Computed values

Li2TaNbO6 (P4/mmm) by DFT (PBE) => hole mass (harmonic mean over directions) 1.765 m_e